compound, system, method, remark, result
tetragonal (P42/nmc) Hf0.5Zr0.5O2 with uncompensated O vacancies on 1.56% of the O sites, "clamped to the polar phase's (111) plane at -2% biaxial strain, in its own lowest orientation, one quasi-random Hf16Zr16O63 cell", LDA, "the same calculation in r2SCAN+rVV10 missed its lab check; the tetragonal cell is distorted, and is tetragonal only on average", "direction-averaged clamped-strain static permittivity 24.1; static relative permittivity perpendicular to the film plane, strain held fixed, 4-fold axis inclined about 55° to the normal 22.3; minimum principal value of the static relative permittivity tensor at fixed strain 17.3; median principal value of the static relative permittivity tensor, constant strain 25.7; largest eigenvalue of the static dielectric tensor at fixed strain 29.5"
Hf0.5Zr0.5O2:Y (6.25 cat%) in the monoclinic P21/c phase with compensating V_O on 1.56% of sites, "clamped to the polar phase's (001) plane at +3% biaxial strain, in its own lowest orientation, one quasi-random Hf15Zr15Y2O63 cell", r2SCAN, not checked against measurements, "direction-averaged clamped-strain static permittivity 19.1; static relative permittivity perpendicular to the film, strain fixed, long and twofold axes in-plane 20.6; one third of the trace of the optical dielectric tensor 4.60; minimum principal value of the static relative permittivity tensor at fixed strain 16.7; median principal value of the static relative permittivity tensor, constant strain 19.9; largest eigenvalue of the static dielectric tensor at fixed strain 20.7"
P42/nmc-phase Hf0.5Zr0.5O2 whose cation sites are 6.25% Nb and whose anion sites are 3.12% N, "stress-free, one quasi-random Hf15Zr15Nb2O62N2 cell", PBEsol, the same calculation in r2SCAN+rVV10 missed its lab check; functionals disagree widely, "direction-averaged clamped-strain static permittivity 65.0; minimum principal value of the static relative permittivity tensor at fixed strain 19.7; median principal value of the static relative permittivity tensor, constant strain 73.9; largest eigenvalue of the static dielectric tensor at fixed strain 101.3"
polar Pca2₁ HfO2 containing Sm on 12.5% of cation sites together with compensating O-site vacancies on 3.12% of O sites, "stress-free, one quasi-random Hf28Sm4O62 cell", r2SCAN, -, direction-averaged clamped-strain static permittivity 22.7; static relative permittivity εr along the long axis a at constant strain 19.9; b-axis static k value at fixed strain 23.4; static relative permittivity εr along the polar c-axis at constant strain 24.7
tetragonal ZrO2 in P42/nmc with La at 6.25% and Ce at 3.12% of the cation sites and O vacancies at 1.56% of the O sites for charge neutrality, "stress-free, one quasi-random Zr29La2CeO63 cell", HSE06, "the same calculation in r2SCAN+rVV10 missed its lab check; the tetragonal cell is distorted, and is tetragonal only on average", "direction-averaged clamped-strain static permittivity 39.3; minimum principal value of the static relative permittivity tensor at fixed strain 22.9; median principal value of the static relative permittivity tensor, constant strain 41.0; largest eigenvalue of the static dielectric tensor at fixed strain 54.1"
Hf0.75Zr0.25O2:Al (12.5 cat%) in the monoclinic P21/c phase with compensating V_O on 3.12% of sites, "stress-free, one quasi-random Hf21Zr7Al4O62 cell", LDA, -, "direction-averaged clamped-strain static permittivity 17.3; minimum principal value of the static relative permittivity tensor at fixed strain 14.6; median principal value of the static relative permittivity tensor, constant strain 17.8; largest eigenvalue of the static dielectric tensor at fixed strain 19.4"
Hf0.5Zr0.5O2:Mg (9.38 cat%) in the monoclinic P21/c phase with compensating V_O on 4.69% of sites, "stress-free, one quasi-random Zr15Hf14Mg3O61 cell", PBEsol, -, "direction-averaged clamped-strain static permittivity 18.2; minimum principal value of the static relative permittivity tensor at fixed strain 15.9; median principal value of the static relative permittivity tensor, constant strain 19.0; largest eigenvalue of the static dielectric tensor at fixed strain 19.7"
tetragonal (P42/nmc) ZrO2 with Lu on 18.8% of the cation sites and compensating vacancies on 4.69% of the O sites, "stress-free, one quasi-random Zr26Lu6O61 cell", r2SCAN+rVV10, this method missed its lab check; nearer to cubic than to tetragonal, "direction-averaged clamped-strain static permittivity 35.0; minimum principal value of the static relative permittivity tensor at fixed strain 27.1; median principal value of the static relative permittivity tensor, constant strain 34.5; largest eigenvalue of the static dielectric tensor at fixed strain 43.3"
"tetragonal HfO2:Gd,Ta (P42/nmc, 6.25% Gd and 6.25% Ta relative to all cations)", "stress-free, one quasi-random Hf28Gd2Ta2O64 cell", PBEsol, "the same calculation in r2SCAN+rVV10 missed its lab check; the tetragonal cell is distorted, and is tetragonal only on average; functionals disagree widely", "direction-averaged clamped-strain static permittivity 46.2; minimum principal value of the static relative permittivity tensor at fixed strain 21.6; median principal value of the static relative permittivity tensor, constant strain 52.3; largest eigenvalue of the static dielectric tensor at fixed strain 64.9"
SrHfO3 with the perovskite structure, "(001) film at -1% biaxial strain, space group P21/m, pseudocubic axes a ≤ b, single domain at 0 K and fixed strain", PBEsol, not checked against measurements, isotropic average of the static dielectric tensor 28.3; static out-of-plane permittivity 31.3; static κ along the a axis 25.6; static εr along b 28.0; static permittivity εc 31.3
"P42/nmc tetragonal Hf0.5Zr0.5O2, Mg on 6.25% of cation sites, compensating O vacancies on 3.12% of O sites", "clamped to the polar phase's (111) plane at +2% biaxial strain, in its own lowest orientation, one quasi-random Hf15Zr15Mg2O62 cell", r2SCAN, "the same calculation in r2SCAN+rVV10 missed its lab check; the tetragonal cell is distorted, and is tetragonal only on average", "direction-averaged clamped-strain static permittivity 29.3; static relative permittivity perpendicular to the film plane, strain held fixed, 4-fold axis inclined about 55° to the normal 24.7; minimum principal value of the static relative permittivity tensor at fixed strain 20.7; median principal value of the static relative permittivity tensor, constant strain 30.9; largest eigenvalue of the static dielectric tensor at fixed strain 36.2"
"polar orthorhombic (Pca21) ZrO2 with Y on 6.25% of the cation sites and compensating vacancies on 1.56% of the O sites, with the dopants filling adjacent cation planes in turn, normal to the polar phase's c axis", "stress-free, Zr30Y2O63 cell", r2SCAN+rVV10, -, direction-averaged clamped-strain static permittivity 28.1; one third of the trace of the optical dielectric tensor 4.97; static relative permittivity εr along the long axis a at constant strain 21.7; b-axis static k value at fixed strain 28.7; static relative permittivity εr along the polar c-axis at constant strain 34.1
rutile TiO2 with 4 Al for Ti and 2 O vacancies in 12 formula units, "one quasi-random cell, stress-free, space group Pm, the ideal rutile cell's axes a ≤ b, single domain at 0 K and fixed strain", r2SCAN+rVV10 with PBEsol's Born charges and ε∞, this method missed its lab check; undoped rutile TiO2 comes out much too soft, isotropic average of the static dielectric tensor 36.8; static κ along the a axis 38.3; static εr along b 38.3; static permittivity εc 34.0
polar Pca2₁ HfO2 containing Sc on 18.8% of cation sites together with compensating O-site vacancies on 4.69% of O sites, "stress-free, one quasi-random Hf26Sc6O61 cell", r2SCAN, the polar phase is strongly distorted; a more distorted form of the stress-free polar phase is lower, direction-averaged clamped-strain static permittivity 25.2; static relative permittivity εr along the long axis a at constant strain 20.4; b-axis static k value at fixed strain 23.9; static relative permittivity εr along the polar c-axis at constant strain 31.4
(001)-oriented TiO2/SiO2 superlattice in the rutile structure, "2 and 1 cation planes in turn, stress-free, space group P21/c, the ideal rutile cell's axes a ≤ b, single domain at 0 K and fixed strain", LDA, the same calculation in r2SCAN+rVV10 missed its lab check; undoped rutile TiO2 comes out much too soft, isotropic average of the static dielectric tensor 56.4; static permittivity ε⊥ perpendicular to the layers 52.9; static κ along the a axis 58.9; static εr along b 57.3; static permittivity εc 52.9
"tetragonal ZrO2:Ce (P42/nmc, Ce at 6.25% of cations)", "clamped to the polar phase's (001) plane at -3% biaxial strain, in its own lowest orientation, one quasi-random Zr30Ce2O64 cell", r2SCAN, the same calculation in r2SCAN+rVV10 missed its lab check, "direction-averaged clamped-strain static permittivity 43.5; static εzz at fixed strain (z along both the film normal and the fourfold axis) 18.7; minimum principal value of the static relative permittivity tensor at fixed strain 18.7; median principal value of the static relative permittivity tensor, constant strain 49.1; largest eigenvalue of the static dielectric tensor at fixed strain 62.8"
MgO in the rock-salt structure with Be occupying 2 of the 16 Mg sites in the cell, "one quasi-random cell, (111) film clamped to the lattice of NbN, space group P1, pseudocubic axes a ≤ b ≤ c, single domain at 0 K and fixed strain", LDA, "the same calculation in r2SCAN+rVV10 missed its lab check; r2SCAN+rVV10 misses the rise in permittivity seen in real (Be,Mg)O films", isotropic average of the static dielectric tensor 12.2; static out-of-plane permittivity 11.8; static κ along the a axis 11.6; static εr along b 11.8; static permittivity εc 13.1
"P42/nmc tetragonal HfO2, In on 18.8% of cation sites, compensating O vacancies on 4.69% of O sites", "stress-free, one quasi-random Hf26In6O61 cell", HSE06, "the same calculation in r2SCAN+rVV10 missed its lab check; the tetragonal cell is distorted, and is tetragonal only on average", "direction-averaged clamped-strain static permittivity 23.5; minimum principal value of the static relative permittivity tensor at fixed strain 21.5; median principal value of the static relative permittivity tensor, constant strain 23.3; largest eigenvalue of the static dielectric tensor at fixed strain 25.7"
polar Pca2₁ HfO2 containing La on 6.25% of cation sites together with compensating O-site vacancies on 1.56% of O sites, "(001) film at -1% biaxial strain, one quasi-random Hf30La2O63 cell", LDA, not checked against measurements, direction-averaged clamped-strain static permittivity 21.4; static relative permittivity εr along the film normal at constant strain 22.4; one third of the trace of the optical dielectric tensor 5.15; static relative permittivity εr along the long axis a at constant strain 19.2; b-axis static k value at fixed strain 22.7; static relative permittivity εr along the polar c-axis at constant strain 22.4
Si-substituted anatase TiO2 (1 Si on Ti sites per 8 formula units), "stress-free, space group P-42m, the ideal anatase cell's axes a ≤ b, single domain at 0 K and fixed strain", PBEsol, the same calculation in r2SCAN+rVV10 missed its lab check, isotropic average of the static dielectric tensor 38.8; static κ along the a axis 45.6; static εr along b 45.6; static permittivity εc 25.2
ZrO2:Gd (6.25 cat%) in the monoclinic P21/c phase with compensating V_O on 1.56% of sites, "stress-free, one quasi-random Zr30Gd2O63 cell", r2SCAN+rVV10, -, "direction-averaged clamped-strain static permittivity 19.5; minimum principal value of the static relative permittivity tensor at fixed strain 16.4; median principal value of the static relative permittivity tensor, constant strain 20.2; largest eigenvalue of the static dielectric tensor at fixed strain 21.8"
polar orthorhombic (Pca21) HfO2 with Sr on 3.12% of the cation sites and compensating vacancies on 1.56% of the O sites, "(001) film at 0% biaxial strain, one quasi-random Hf31SrO63 cell", r2SCAN, not checked against measurements, direction-averaged clamped-strain static permittivity 21.8; static relative permittivity εr along the film normal at constant strain 22.7; one third of the trace of the optical dielectric tensor 4.65; static relative permittivity εr along the long axis a at constant strain 19.5; b-axis static k value at fixed strain 23.1; static relative permittivity εr along the polar c-axis at constant strain 22.7
polar Pca2₁ Hf0.5Zr0.5O2 containing Sr on 3.12% of cation sites together with compensating O-site vacancies on 1.56% of O sites, "(001) film at +1% biaxial strain, one quasi-random Zr16Hf15SrO63 cell", r2SCAN, not checked against measurements, direction-averaged clamped-strain static permittivity 25.2; static relative permittivity εr along the film normal at constant strain 26.6; one third of the trace of the optical dielectric tensor 4.81; static relative permittivity εr along the long axis a at constant strain 21.5; b-axis static k value at fixed strain 27.4; static relative permittivity εr along the polar c-axis at constant strain 26.6
polar orthorhombic (Pca21) ZrO2 with Ge on 6.25% of the cation sites, "stress-free, one quasi-random Zr30Ge2O64 cell", r2SCAN+rVV10, -, direction-averaged clamped-strain static permittivity 27.0; static relative permittivity εr along the long axis a at constant strain 20.5; b-axis static k value at fixed strain 29.5; static relative permittivity εr along the polar c-axis at constant strain 30.9
"HfO2 (polar orthorhombic, No. 29) doped with Y on 6.25% of cation sites and F on 3.12% of anion sites", "stress-free, one quasi-random Hf30Y2O62F2 cell", PBEsol, -, direction-averaged clamped-strain static permittivity 21.9; static relative permittivity εr along the long axis a at constant strain 19.5; b-axis static k value at fixed strain 23.8; static relative permittivity εr along the polar c-axis at constant strain 22.3
"tetragonal ZrO2:Ti (P42/nmc, Ti at 6.25% of cations)", "clamped to the polar phase's (111) plane at +1% biaxial strain, in its own lowest orientation, one quasi-random Zr30Ti2O64 cell", r2SCAN+rVV10, this method missed its lab check, "direction-averaged clamped-strain static permittivity 48.3; static relative permittivity perpendicular to the film plane, strain held fixed, 4-fold axis inclined about 55° to the normal 38.9; minimum principal value of the static relative permittivity tensor at fixed strain 18.6; median principal value of the static relative permittivity tensor, constant strain 49.5; largest eigenvalue of the static dielectric tensor at fixed strain 76.9"
"Si-substituted Hf0.5Zr0.5O2 (monoclinic, P21/c) with a Si cation fraction of 6.25%", "clamped to the polar phase's (001) plane at +3% biaxial strain, in its own lowest orientation, one quasi-random Hf15Zr15Si2O64 cell", r2SCAN+rVV10, not checked against measurements, "direction-averaged clamped-strain static permittivity 18.3; static relative permittivity perpendicular to the film, strain fixed, long and twofold axes in-plane 19.8; one third of the trace of the optical dielectric tensor 4.60; minimum principal value of the static relative permittivity tensor at fixed strain 15.9; median principal value of the static relative permittivity tensor, constant strain 19.0; largest eigenvalue of the static dielectric tensor at fixed strain 20.1"
polar orthorhombic (Pca21) ZrO2, (101) film at +3% biaxial strain, r2SCAN+rVV10, not checked against measurements, direction-averaged clamped-strain static permittivity 31.1; static relative permittivity εr along the film normal at constant strain 29.1; one third of the trace of the optical dielectric tensor 5.05; static relative permittivity εr along the long axis a at constant strain 22.0; b-axis static k value at fixed strain 34.5; static relative permittivity εr along the polar c-axis at constant strain 36.9
rutile-type TiO2 with 2 Y and 1 Mo substituted on the Ti sublattice per 8-formula-unit cell, "lowest arrangement found, stress-free, space group Imm2, the ideal rutile cell's axes a ≤ b, single domain at 0 K and fixed strain", PBEsol, "the same calculation in r2SCAN+rVV10 missed its lab check; the cell is polar, so this may be a frozen ferroelectric's response; undoped rutile TiO2 comes out much too soft", isotropic average of the static dielectric tensor 42.7; static κ along the a axis 46.1; static εr along b 46.1; static permittivity εc 35.9
rutile TiO2 codoped with 2 Y_Ti and 2 F_O per 8 f.u., "lowest arrangement found, stress-free, space group P1, the ideal rutile cell's axes a ≤ b, single domain at 0 K and fixed strain", PBEsol, the same calculation in r2SCAN+rVV10 missed its lab check; the rutile cell is partly reconstructed; undoped rutile TiO2 comes out much too soft, isotropic average of the static dielectric tensor 31.4; static κ along the a axis 26.3; static εr along b 25.4; static permittivity εc 42.5
monoclinic (P21/c) Hf0.5Zr0.5O2 with Sc on 6.25% of the cation sites and Ta on 6.25% of the cation sites, "stress-free, one quasi-random Hf14Zr14Sc2Ta2O64 cell", r2SCAN+rVV10, -, "direction-averaged clamped-strain static permittivity 18.9; minimum principal value of the static relative permittivity tensor at fixed strain 15.4; median principal value of the static relative permittivity tensor, constant strain 19.9; largest eigenvalue of the static dielectric tensor at fixed strain 21.5"
monoclinic (P21/c) Hf0.5Zr0.5O2 with S on 6.25% of the anion sites, "stress-free, one quasi-random Hf16Zr16O60S4 cell", PBEsol, -, "direction-averaged clamped-strain static permittivity 21.8; minimum principal value of the static relative permittivity tensor at fixed strain 18.2; median principal value of the static relative permittivity tensor, constant strain 22.4; largest eigenvalue of the static dielectric tensor at fixed strain 24.9"